Computed values

According to ωB97M-V//ωB97X-D3(BJ), the gas-phase dissociation NiH(dmamp)⁺ → Ni(dmamp)⁺ + H (dmamp: 1-dimethylamino-2-methyl-2-propoxo) (remark: not checked against measurements) has an E_diss at 0 K of 1.26 eV.
At the r2SCAN on HSE06 geometries level, Ti on Hf's site next to a vacancy of Si in HfSiO4 (I41/amd) (charge -3, spin 1/2, about Cs symmetry, nucleus: Ti with 6 O at 1.75 to 2.39 Å, part of the defect, 3.73 Å from the atom with the most spin) (remark: not checked against measurements) shows a nuclear quadrupole coupling constant CQ of ⁴⁷Ti of -22.5 MHz.
According to r²SCAN, Pca2₁ HfO2 with 3.12% Be on cation sites, compensated by vacancies on 1.56% of O sites (ε = -2% (biaxial), (111) film, Hf31BeO63 SQS supercell, uniform P reversal along the tetragonal-mediated path) (remark: not checked against measurements; the tetragonal structure is distorted) has an activation barrier for ferroelectric switching of 48.9 meV per formula unit, an energy offset of the reversed-polarization state from the starting state, without dopant migration of -2.8 meV per formula unit and a switched charge density along c divided by two (Ps) of 51.7 μC/cm².
According to LAK on r2SCAN geometries, an In atom (with a share of the trapped electrons; neighbours O at 2.10, 2.20 and 2.21 Å; nearest metal Ga at 2.74 Å; 2.1 Å from the defect) at an O vacancy holding one H (charge -1; as H on metal; the missing O was bonded to 2 In and 2 Ga; nearest metals Ga at 1.6 Å, In at 2.1 Å, Ga at 2.2 Å, In at 2.8 Å and Zn at 3.4 Å) in a-In–Ga–Zn–O with cation ratio In:Ga:Zn = 3:2:1 (remark: such values missed their lab check, which had only other elements; a learned potential made the glass; it may ionize in a larger cell; metals trap two of the electrons, and in HSE06 such forms are almost never as stable as charge +1) has a quadrupole coupling constant C_Q of ¹¹⁵In of -297 MHz and an electric field gradient asymmetry parameter of 0.09.
According to HISS, near-interface In_Si in an a-SiO2/a-InGaZnO4 stack (4-coordinated site (all O) in amorphous SiO2, 0.3 Å away from interface 2) (remark: one site in one model; the same calculation in HSE06 missed its lab check) has a thermodynamic charge-state transition energy (0/-1) measured from the valence band top of amorphous InGaZnO4 of 1.33 eV.
According to HSE06 on r2SCAN geometries, an O atom (bonded to 3 In and 1 Ga; 2.94 Å from the defect) at an O vacancy holding two H (charge 0; as two H on metals; the missing O was bonded to 3 In and 1 Ga; nearest metals Ga at 1.8 Å, In at 2.3 Å, In at 2.4 Å, In at 2.5 Å and In at 3.6 Å) in a-In–Ga–Zn–O with cation ratio In:Ga:Zn = 10:1:1 (remark: such values missed their lab check; a learned potential made the glass; includes a lasting rearrangement of the glass) has a ¹⁷O quadrupole coupling constant (C_Q) of -2.66 MHz.
At the r2SCAN with a full core hole level, an O atom (neighbours Zn at 1.95 Å (which has 4 O), Zn at 1.98 Å (4 O), In at 2.09 Å (5 O), In at 2.24 Å (6 O)) in low-density a-InGaZnO4 (ρ = 5.24 g/cm³) (defect-free quenched configuration #6, spectral broadening 1 eV, measured ZnO peak used as the energy calibration standard) (remark: such values missed their lab check; a learned potential made the glass) shows an E_onset (O K-edge, σ = 0.25 Mb) of 531.87 eV, an intensity-weighted mean energy of the O K-edge absorption (528–548 eV) of 538.54 eV, a photon energy of the 1st of 2 absorption maxima at the oxygen K edge of 534.8 eV and a position of the 2nd of 2 oxygen K-edge absorption peaks of 538.2 eV.
According to transition-state theory on RPBE with PBEsol's prefactor, a single Zn adatom at a B step (with a triangular microfacet) of Pd(111) (remark: the same calculation in r2SCAN+rVV10 missed its lab check on barriers; the slab's magnetism may be an artefact; the prefactor is assumed, and may be tenfold off) has a Γex per path for step descent at 25 °C of 4.6e+07 s⁻¹, a Γex per path for step descent at 100 °C of 4e+08 s⁻¹, a Γex per path for step descent at 250 °C of 4.7e+09 s⁻¹ and a Γex per path for step descent at 400 °C of 1.9e+10 s⁻¹.
At the transition-state theory on PBEsol with r2SCAN+rVV10's prefactor level, a lone Zn adatom at a B-type step edge on the Zn(0001) surface (remark: the same calculation in r2SCAN+rVV10 missed its lab check on barriers; only a scale, as the barrier is under 3 kT) shows a hopping rate per path for step descent at 25 °C of 5.5e+11 s⁻¹, a hopping rate per path for step descent at 100 °C of 5.9e+11 s⁻¹, a hopping rate per path for step descent at 250 °C of 6.5e+11 s⁻¹ and a hopping rate per path for step descent at 400 °C of 6.8e+11 s⁻¹.
According to r2SCAN on r2SCAN+rVV10 geometries, a C atom (in a molecule with no bond to the surface; bonded to 2 C and Si) of intact adsorbed SiPh(OMe)3 on hydroxylated (0001) surface of α-Al2O3 with a bridging OH density of 15.3 nm⁻² (coverage 0.73 × 10¹⁴ cm⁻²) has a ground-state Bader charge of C of -0.66 e, a Bader atomic charge q(C) in the core-hole final state, hole charge counted of -1.49 e and a Bader electrons gained by the adsorbate upon core-hole creation (overestimates the charge transfer) of 0.07.
According to r²SCAN, missing O atom near the interface of amorphous HfO2 with amorphous Al2O3 (0.1 Å deep in a-Al2O3, measured from interface 1) (remark: one site in one model; the glass itself may hold the carrier; the defect moves or rebonds away from this site; a lower structure may be missing; the same calculation in HSE06 missed its lab check) has a thermodynamic charge-state transition energy (+2/-1) measured from the valence band top of amorphous HfO2 of 4.09 eV.
According to rev-vdW-DF2//r2SCAN+rVV10, the etch step (*CH2)SiF(CH3)2 + HF(g) → *CH3 + SiF2(CH3)2(g) (HF breaking the last Si-C back bond) on OH-terminated SiO2(101) (α-cristobalite, single silanols, 4.9 OH nm⁻²) (in-plane cell area of 1.63 nm²) (remark: r2SCAN+rVV10 missed its lab check on barriers) has an activation energy from the adsorbed state of 1.47 eV, an E(TS) − E(separated reactants) of 1.13 eV and a ΔE‡_rev (adsorbed products → TS) of 2.59 eV.
According to r2SCAN+rVV10, a surface Si atom (bonded to 3 Si, and to N of the adsorbate; 0.3 Å below the adsorbate-free surface's top heavy atom) beside intact adsorbed SiH2(NHtBu)2 on bare Si(100), with buckled dimers (p(2×2)) (coverage 0.42 per nm²) (remark: at best metastable, as a reacted form is lower) has a shortest Si–Si bond length of 2.39 Å, a largest bond length d(Si–Si) of 2.42 Å and a Si–N bond length to the adsorbate of 1.96 Å.
At the r2SCAN with HSE06 band edges level, an iridium substitutional on copper in cuprite red copper oxide (Δμi = 0 for all elements, relative to the elemental phases) (remark: not checked against measurements) shows a formation energy with the Fermi level at midgap of 2.19 eV and a stable charge state q at midgap EF of 0.00 e.
At the HSE level, a Ga vacancy near the interface between HfO2 and GaN(0001) (4.2-Å depth in GaN relative to interface 2, (000-1) (N-polar) GaN face adjoining HfO2, bonded to 4 N atoms) (remark: one site in one model) shows a net spin polarization N↑ − N↓ in charge state -3 of 0.00 Bohr magnetons and a shortest N···N separation across the vacancy, charge state -3 of 3.47 Å.
According to PBEsol ΔSCF on r2SCAN+rVV10 geometries, a C atom (in C4H11HfN2; bonded to 3 H and N; one of 3 alike) of the adsorbed product of the step O-Hf(NMe2)3* → O-Hf(NMe2)(NMeCH2)* + HNMe2 (earlier: Hf(NMe2)4 binds at O-H and loses NMe2 as HNMe2) on OH-terminated m-HfO2(-111) (terminal OH: 2.3 nm⁻², bridging OH: 2.3 nm⁻²) (coverage 0.76 × 10¹⁴ cm⁻²) (remark: not checked against measurements; the product may have lower forms) has a core-level C 1s binding-energy shift relative to C bonded to 3 H and N in gaseous Hf(NMe2)4, a mean over 8 such atoms of -0.39 eV.
At the HSE level, the hydrogen–magnesium complex (H_i–Mg_Ti) in anatase titanium(IV) oxide (charge 0, spin 1/2, about Cs symmetry, nucleus: O with 2 Ti at 2.06 Å and 1 Mg at 2.18 Å, with the most spin) (remark: this charge is never the stable one) shows a ¹⁷O A_iso of -49.0 MHz, an axial component of the ¹⁷O hyperfine tensor, (A∥ − A_iso)/2 of -131 MHz, an e²qQ/h for ¹⁷O of -14.8 MHz, an asymmetry parameter η of 0.30, a Voronoi atomic spin population ρ of 0.895 electrons and a s-orbital spin population in the atom's PAW sphere of 0.013 electrons.
According to r²SCAN, GaAs (F-43m) with Sb on 3.12% of the As sites (6.9×10²⁰ cm⁻³) (periodic array of neutral dopants, at the undoped r2SCAN lattice, no spin-orbit coupling) (remark: the same calculation in HSE06 missed its lab check) has a calculated energy gap change due to doping, between the band edges of host character of -0.010 eV.
According to r2SCAN+rVV10, the band of the Si-N stretch of NH2 bonded to Si (mixed with the motion of the slab's own bonds; 6 modes per cell) at the reacting site before the step N-MoF5* + NH3 → N-MoF4(NH2)* + HF (earlier: MoF6 binds at N-H and loses F as HF; one surface proton had also moved) on β-Si3N4(0001) with 6.0 NH2/nm² and 6.0 NH/nm² (simulation cell of 1.5 nm²) (remark: less sure, as it couples to atoms that were held) has an assigned motion's contribution to the vibrational band of 73 %.
At the PBE0-D3(BJ) level, the gas-phase reaction Ti(SiMe3)(OMe)3 → Ti(OMe)3 + SiMe3 (remark: not checked against measurements) shows a ΔS_rxn at 298 K and 1 bar of 188 J/(mol K).
At the RPBE on r2SCAN+rVV10 geometries level, a shorted capacitor of polar (Pca21) Hf0.5Zr0.5O2 (001) between W(110) electrodes (8 cation planes thick, ordered alloy, bcc W strained to fit the film, abrupt single-domain model, polarization counted from cubic fluorite, with Al in place of all the outermost cations and 1/2 O removed for each outermost cation at its top interface, polarized toward the top interface) (remark: the same calculation in HSE06 missed its lab check) shows an electron Schottky barrier height with polarization pointing toward the interface of 1.48 eV.
At the r2SCAN+rVV10 on rescaled r2SCAN geometries level, fluorine at an interstitial site in hexagonal niobium(III) nitride (P-6m2, No. 187) (ground-state configuration, F adjacent to 3 Nb and 6 N, F2 gas as the F reservoir) (remark: not checked against measurements) shows an energy of solution ΔE_sol (ZPE not included) of 0.34 eV and a dissolution energy with r2SCAN zero-point correction of 0.42 eV.
According to r²SCAN, an O atom (bonded to 1 In and 2 Ga; 2.94 Å from the defect) at interstitial H (charge -1; as H on metal; nearest metals In at 1.8 Å, In at 2.3 Å, Ga at 2.5 Å, In at 3.2 Å and Ga at 3.5 Å) in amorphous ternary oxide containing indium and gallium in a mole ratio of 2 to 1 (remark: such values missed their lab check; a learned potential made the glass; usually not the lowest form at this charge) has a ¹⁷O quadrupole coupling constant (C_Q) of 5.22 MHz and an electric field gradient asymmetry parameter of 0.52.
According to PBEsol on r2SCAN+rVV10 geometries, a free-standing (001) film of 8 cation layers cut from polar orthorhombic (Pca21) ZrO2 (polar axis c, 1×2 cell, with 1 × (O²⁻ added on the positive face and O²⁻ taken off on the negative face) per 53 Å² cell) (remark: not checked against measurements) has a ΔE_vac (P+ surface minus P− surface) of -0.41 eV.